Simulation summary

| Compound | System | Theory | Remark | Reaction energy per H of filling the vacancy from H2 gas (negative if favourable) (charge 0 when empty and 0 when filled, Fermi level at the conduction band minimum) [eV] | Reaction energy per H of filling the vacancy from H2 gas (negative if favourable) (charge +2 when empty and 0 when filled, Fermi level at the conduction band minimum) [eV] |
|---|---|---|---|---|---|
| two H trapped at one O vacancy in amorphous InGaZnO₄ | mean of the values at the individual sites | HSE06 (relaxed in HSE06) | a learned potential made the glass; not checked against measurements | 0.18 | 0.04 |